First-principles data

r2SCAN0 gives Ba2Ge3O8 in P21/c an electronic permittivity of 2.75, a lowest optical vibration at Γ of 46 cm⁻¹ and a highest vibration at Γ, with the longitudinal shift of 964 cm⁻¹.
DFT-r2SCAN predicts that monoclinic PaTaO₅ in C2/c has a formation energy of -3.49 eV per atom.
DFT-r2SCAN predicts that orthorhombic Gd₃Co₃Ga in Cmcm has a volume of 19.7 Å³ per atom.
DFT-r2SCAN gives rhombohedral Sc₂Co₃Cu in R3̄m a bulk modulus of 129 GPa.
DFT-r2SCAN predicts that Ba5Ta4O15 in P-3m1 has a lattice thermal conductivity along a at 300 K by the Boltzmann equation in r2SCAN of 3.87 W/(m K), a lattice thermal conductivity along b at 300 K by the Boltzmann equation in r2SCAN of 3.87 W/(m K), a lattice thermal conductivity along c at 300 K by the Boltzmann equation in r2SCAN of 2.39 W/(m K), a free path beyond which half of the heat is carried at 300 K by the Boltzmann equation in r2SCAN of 13.6 nm, a mean lattice thermal conductivity with one isotope of each element at 300 K by the Boltzmann equation in r2SCAN of 3.39 W/(m K) and a share of the heat-carrying phonons' scattering that is by four-phonon collisions at 300 K by the Boltzmann equation in r2SCAN of 7.5 %.
rev-vdW-DF2 predicts that hexagonal NbWSe₄ in P6̄m2 has a volume of 21.3 Å³ per atom.
DFT-HSE06 gives triclinic PdTeBr₂ in P1̄ a computed least direct gap of 1.57 eV.
phonons at Γ and the response to a field (r2SCAN+rVV10) gives chalcopyrite cadmium germanium phosphide in I4̄2d a static permittivity, as AMSET was given it of 13.0 and a polar phonon's effective energy of 38 meV.
G0W0 from r2SCAN predicts that monoclinic CsNbOBr₄ in C2 has an electrons' onset of fast impact ionisation by G0W0 of 9.11 eV, a computed band gap by G0W0, as the ionisation rates use it of 4.31 eV, a holes' onset of fast impact ionisation by G0W0 of 13.4 eV and a lifetime of electrons 15 eV above the conduction bottom by G0W0 of 1.82 fs.
DFT-HSE06 gives Ba3(AsO4)2 in R-3m a formation energy of -2.38 eV per atom. In the lab, Ba3(AsO4)2 (R-3m) shows a formation enthalpy of -3421.7 kJ/mol (298.15 K).
DFT-HSE06 predicts that tetragonal CuCd₂GaS₄ in I4̄ has a computed band gap of 1.83 eV.
DFT-HSE06 gives orthorhombic Bi₂GeO₅ in Cmc2₁ a computed least direct gap of 3.92 eV and a computed band gap with spin-orbit coupling of 3.46 eV. In the lab, Bi2GeO5 (orthorhombic, Cmc21) shows an optical gap of 3.35 eV (powder, nanostructure, from absorption edge near 370 nm, nanosheet microflowers, UV-vis diffuse reflectance).
r2SCANh gives monoclinic Al₂VO₅ in C2/c a largest atomic moment of 0.79 μB, a magnetisation of 0.00 T and a lead of parallel spins over the best other order of -2 meV per magnetic atom.
r2SCAN+U, with Gd³⁺ and U = 5 eV gives cubic Gd₃Al₅O₁₂ (gadolinium aluminum garnet) in Ia3̄d (U: 5, valence: 3) a band gap with the 4f electrons by r2SCAN+U of 4.53 eV.
G0W0 from r2SCAN, with spin-orbit coupling where it matters, averaged at 300 K, over all directions predicts that La2TiO5 in Pnma has a mean electron mass by G0W0 of 3.501 mₑ.
r2SCAN+rVV10 gives hexagonal CeOBr₂ in P6₃/mmc a lattice thermal conductivity along a at 300 K by the Boltzmann equation in r2SCAN of 4.56 W/(m K), a lattice thermal conductivity along b at 300 K by the Boltzmann equation in r2SCAN of 4.56 W/(m K), a lattice thermal conductivity along c at 300 K by the Boltzmann equation in r2SCAN of 1.15 W/(m K), a free path beyond which half of the heat is carried at 300 K by the Boltzmann equation in r2SCAN of 21.5 nm, a mean lattice thermal conductivity with one isotope of each element at 300 K by the Boltzmann equation in r2SCAN of 3.44 W/(m K) and a share of the heat-carrying phonons' scattering that is by four-phonon collisions at 300 K by the Boltzmann equation in r2SCAN of 9.0 %.